DFT results

r2SCAN with HSE06 band edges run on Zn3BeSe4 (I-42m), Se on Zn's site, site 4d at 0 0.5 0.25 (remark: further charges may be stable) finished: (+2/+1) charge transition level above the VBM = 0.23 eV, (+2/+1) charge transition level below the CBM = 2.75 eV, (+1/0) charge transition level above the VBM = 0.71 eV, (+1/0) charge transition level below the CBM = 2.27 eV, (0/-1) charge transition level above the VBM = 1.96 eV, (0/-1) charge transition level below the CBM = 1.02 eV
r2SCAN run on yttrium ruthenium iridium boride Y2Ru4IrB4 (#69), (0 1 0) surface, terminated by 2 B, with 4 Ru beneath and, on the other side, Y2Ir-terminated, with 2 B beneath finished: surface energy averaged over both terminations = 2.02 J/m^2, isotropic part of the mean tensile surface stress = 0.8 N/m
r2SCAN with HSE06 band edges run on BaGa2Ge2O8 (#14), Al_Ge, Wyckoff position 4e at (0.06, 0.08, 0.74) (remark: further charges may be stable) finished: zero-phonon transition energy for electron capture by the q = 0 defect = 3.19 eV, d_FC (electron capture, initial charge state 0) = 1.27 eV, average phonon energy for electron capture in charge state 0 = 59 meV, lower limit of the Huang-Rhys parameter for electron capture at q = 0 = 21.5, classical electron capture barrier for charge state 0 = 0.73 eV, free-to-bound emission peak (radiative electron capture, initial q = 0) = 1.92 eV
HSE06 run on Li6NBr3 (#73), Vac_N, site multiplicity 8, Wyckoff letter b, coordinates 0.25, 0.25, 0.25 finished: (+3/+1) charge transition level above the VBM = 1.08 eV, (+3/+1) charge transition level below the CBM = 2.41 eV